DFT results

At the PW91 level, Al₃GaO₆ (R-3, #148) (ordering with R-3 symmetry, 50% of pairs unlike) (remark: doubtful: it includes the strain energy of another functional's geometry) shows a relative energy vs. R3 ordering of 3.035 meV atom⁻¹.